PET-OMAD-S (machine-learned potential) gives monoclinic Ga1 K1 Se2 in C2/c, No. 15 ((001) in-plane biaxial strain of +2.4%) a cell volume per atom of 30.2 Å³ per atom.
r2SCAN+rVV10 gives hexagonal B6 Nb2 Sc1 in P6/mmm, No. 191 a cell volume per atom of 9.4 Å³ per atom.
r2SCAN meta-GGA predicts that rhombohedral Fe2 I1 Li1 O6 in R3, No. 146 has a cell volume per atom of 11.4 Å³ per atom.
MACE-MPA-0 (machine-learned potential) predicts that monoclinic AlSbO₄ (aluminum antimonate) in P2₁, No. 4 has a cell volume per atom of 19.9 Å³ per atom.
r2SCAN+SOC gives ScZrW4 in F-43m a cell volume per atom of 18.4 Å³ per atom.
DFT (PBEsol) predicts that hexagonal Mo1 Rh1 in P6̄m2, No. 187 has a cell volume per atom of 14.3 Å³ per atom.
vdW-DF-cx predicts that tetragonal In2 Ni1 Pd1 Ti2 Zn2 in P4̄m2, No. 115 has a cell volume per atom of 15.7 Å³ per atom.
r2SCAN-L predicts that tetragonal Pd1 Sr2 in I4/mmm, No. 139 has a cell volume per atom of 34.8 Å³ per atom.
HSE06 hybrid DFT predicts that YNiB2 in Amm2 (at 6 GPa) has a cell volume per atom of 13.0 Å³ per atom.
HISS predicts that monoclinic ordered In₀.₅Ga₀.₅As in Cm, No. 8 ((001) in-plane biaxial strain of -0.75%) has a cell volume per atom of 24.8 Å³ per atom.
PBEsol+U gives rhombohedral ordered Mg₀.₅Zn₀.₅Se in R3m, No. 160 ((0001) in-plane biaxial strain of -1.2%) a cell volume per atom of 23.4 Å³ per atom.
HSEsol predicts that trigonal Ag2 Mg1 Pd3 in P3̄m1, No. 164 has a cell volume per atom of 15.5 Å³ per atom.
EAM (force field) gives tetragonal Pt1 Ta1 in P4/mmm, No. 123 (remark: doubtful: it relaxed to a cell whose proportions differ from the given one's by over 8%) a cell volume per atom of 16.6 Å³ per atom.
SG4 gives wurtz-stannite AgCd₂GaSe₄ in Pmn2₁, No. 31 a cell volume per atom of 26.3 Å³ per atom.
r2SCAN meta-GGA predicts that tetragonal PbS₂ (lead(IV) sulfide) in I4/mcm, No. 140 (uniaxial strain ∥ [100]: +3.6%) has a cell volume per atom of 24.0 Å³ per atom.
DFT (PBEsol) gives cubic Au3 Ge1 in Pm3̄m, No. 221 a cell volume per atom of 17.3 Å³ per atom.